formula	symmetry	system	method	remark	result
ZnInGaO4 (IGZO)	R3m	Fe replacing Ga (Fe_Ga), ordered host lattice, charge-neutral defect with 5 unpaired electron spins, N_defect = 1 x 10^20 cm^-3	r2SCAN + T-matrix and Boltzmann transport	this method missed its lab check; leaves out scattering by the defect's spin or reorientation; the real, disordered material conducts heat much less well	⟨τ_ph-def⁻¹⟩ at 1.5 THz (mass difference only) 0.021 ns⁻¹
ZnSe (zinc monoselenide)	-	Ge replacing Zn (Ge_Zn), +2 charge state, 1 × 10²⁰ defects per cm³, excluding phonon scattering by free carriers	PBEsol (partly with r2SCAN force constants) + T-matrix and Boltzmann transport	the same calculation in r2SCAN missed its lab check on dopants that give free carriers; the change in the bonds probably reaches beyond the atoms calculated	⟨τ_ph-def⁻¹⟩ at 0.5 THz (mass difference only) 0.00025 ns⁻¹; ⟨τ_ph-def⁻¹⟩ at 1 THz (mass difference only) 0.0063 ns⁻¹; ⟨τ_ph-def⁻¹⟩ at 1.5 THz (mass difference only) 0.091 ns⁻¹; ⟨τ_ph-def⁻¹⟩ at 2 THz (mass difference only) 0.56 ns⁻¹; ⟨τ_ph-def⁻¹⟩ at 3 THz (mass difference only) 0.35 ns⁻¹
α-Ga2O3	R-3c	As on O's site, charge +5, As relaxed off the site, like an interstitial beside a vacancy, no free-carrier scattering, 1e20 defects/cm³	PBEsol (partly with r2SCAN force constants) + T-matrix and Boltzmann transport	the same calculation in r2SCAN missed its lab check on dopants that give free carriers	⟨τ_ph-def⁻¹⟩ at 1.5 THz (mass difference only) 0.20 ns⁻¹; ⟨τ_ph-def⁻¹⟩ at 2 THz (mass difference only) 0.71 ns⁻¹; ⟨τ_ph-def⁻¹⟩ at 3 THz (mass difference only) 5.1 ns⁻¹; ⟨τ_ph-def⁻¹⟩ at 4 THz (mass difference only) 11 ns⁻¹; ⟨τ_ph-def⁻¹⟩ at 6 THz (mass difference only) 15 ns⁻¹; ⟨τ_ph-def⁻¹⟩ at 8 THz (mass difference only) 20 ns⁻¹
wurtzite ZnO	P63mc	K on Zn's site, charge -1, no free-carrier scattering, 1e20 defects/cm³	r2SCAN + T-matrix and Boltzmann transport	this method missed its lab check on dopants that give free carriers; the longest shear waves are probably too slow	⟨τ_ph-def⁻¹⟩ at 0.5 THz (mass difference only) 0.0020 ns⁻¹; ⟨τ_ph-def⁻¹⟩ at 1 THz (mass difference only) 0.029 ns⁻¹
beta-carborundum	-	S replacing C (S_C), 1 × 10²⁰ cm⁻³ defects in the +1 charge state, 1 unpaired electron each, excluding scattering by free carriers	r2SCAN + T-matrix and Boltzmann transport	this method missed its lab check on dopants that give free carriers; leaves out scattering by the defect's spin or reorientation; sensitive to a small gap between the defect's levels	⟨τ_ph-def⁻¹⟩ at 2 THz (mass difference only) 0.035 ns⁻¹; ⟨τ_ph-def⁻¹⟩ at 3 THz (mass difference only) 0.19 ns⁻¹; ⟨τ_ph-def⁻¹⟩ at 4 THz (mass difference only) 0.71 ns⁻¹; ⟨τ_ph-def⁻¹⟩ at 6 THz (mass difference only) 5.7 ns⁻¹; ⟨τ_ph-def⁻¹⟩ at 8 THz (mass difference only) 30 ns⁻¹; ⟨τ_ph-def⁻¹⟩ at 12 THz (mass difference only) 17 ns⁻¹
ZnTe	F-43m	As on Te's site, charge -1, no free-carrier scattering, 1e20 defects/cm³	PBEsol (partly with r2SCAN force constants) + T-matrix and Boltzmann transport	the same calculation in r2SCAN missed its lab check on dopants that give free carriers	⟨τ_ph-def⁻¹⟩ at 0.5 THz (mass difference only) 0.016 ns⁻¹; ⟨τ_ph-def⁻¹⟩ at 1 THz (mass difference only) 0.36 ns⁻¹; ⟨τ_ph-def⁻¹⟩ at 1.5 THz (mass difference only) 3.8 ns⁻¹; ⟨τ_ph-def⁻¹⟩ at 2 THz (mass difference only) 7.2 ns⁻¹
cassiterite (tin(IV) oxide)	-	Cu replacing Sn (Cu_Sn), charge state -1, 2 unpaired electrons, free-carrier scattering neglected, defect concentration 1 × 10²⁰ cm⁻³	PBEsol (partly with r2SCAN force constants) + T-matrix and Boltzmann transport	the same calculation in r2SCAN missed its lab check on dopants that give free carriers; leaves out scattering by the defect's spin or reorientation	⟨τ_ph-def⁻¹⟩ at 1.5 THz (mass difference only) 0.20 ns⁻¹; ⟨τ_ph-def⁻¹⟩ at 2 THz (mass difference only) 0.71 ns⁻¹; ⟨τ_ph-def⁻¹⟩ at 3 THz (mass difference only) 5.9 ns⁻¹; ⟨τ_ph-def⁻¹⟩ at 4 THz (mass difference only) 23 ns⁻¹; ⟨τ_ph-def⁻¹⟩ at 6 THz (mass difference only) 25 ns⁻¹; ⟨τ_ph-def⁻¹⟩ at 8 THz (mass difference only) 44 ns⁻¹
GaN (gallium mononitride)	-	Pd replacing Ga (Pd_Ga), neutral defect with 3 unpaired electrons, concentration 1 × 10²⁰ cm⁻³	HSE06 (partly with r2SCAN force constants) + T-matrix and Boltzmann transport	the same calculation in r2SCAN missed its lab check; leaves out scattering by the defect's spin or reorientation	⟨τ_ph-def⁻¹⟩ at 1 THz (mass difference only) 0.013 ns⁻¹; ⟨τ_ph-def⁻¹⟩ at 1.5 THz (mass difference only) 0.070 ns⁻¹; ⟨τ_ph-def⁻¹⟩ at 2 THz (mass difference only) 0.25 ns⁻¹; ⟨τ_ph-def⁻¹⟩ at 3 THz (mass difference only) 2.1 ns⁻¹; ⟨τ_ph-def⁻¹⟩ at 4 THz (mass difference only) 18 ns⁻¹; ⟨τ_ph-def⁻¹⟩ at 6 THz (mass difference only) 17 ns⁻¹
InN (indium mononitride)	-	Zr replacing In (Zr_In), +1 charge state, 1 × 10²⁰ defects per cm³, excluding phonon scattering by free carriers	PBEsol (partly with r2SCAN force constants) + T-matrix and Boltzmann transport	the same calculation in r2SCAN missed its lab check on dopants that give free carriers; the host's gap nearly or wholly closes in this functional	⟨τ_ph-def⁻¹⟩ at 0.5 THz (mass difference only) 0.00091 ns⁻¹; ⟨τ_ph-def⁻¹⟩ at 1 THz (mass difference only) 0.015 ns⁻¹; ⟨τ_ph-def⁻¹⟩ at 1.5 THz (mass difference only) 0.080 ns⁻¹; ⟨τ_ph-def⁻¹⟩ at 2 THz (mass difference only) 0.30 ns⁻¹; ⟨τ_ph-def⁻¹⟩ at 3 THz (mass difference only) 3.2 ns⁻¹; ⟨τ_ph-def⁻¹⟩ at 4 THz (mass difference only) 5.8 ns⁻¹
diamond-cubic Ge	Fd-3m	Te on Ge's site, charge +1, 1 unpaired electron, no free-carrier scattering, 1e20 defects/cm³	PBEsol (partly with r2SCAN force constants) + T-matrix and Boltzmann transport	the same calculation in r2SCAN missed its lab check on dopants that give free carriers; leaves out scattering by the defect's spin or reorientation; from a small supercell, whose images affect the defect strongly; the host's gap nearly or wholly closes in this functional	⟨τ_ph-def⁻¹⟩ at 0.5 THz (mass difference only) 0.0084 ns⁻¹; ⟨τ_ph-def⁻¹⟩ at 1 THz (mass difference only) 0.18 ns⁻¹; ⟨τ_ph-def⁻¹⟩ at 1.5 THz (mass difference only) 2.6 ns⁻¹; ⟨τ_ph-def⁻¹⟩ at 2 THz (mass difference only) 16 ns⁻¹; ⟨τ_ph-def⁻¹⟩ at 3 THz (mass difference only) 9.3 ns⁻¹; ⟨τ_ph-def⁻¹⟩ at 4 THz (mass difference only) 4.0 ns⁻¹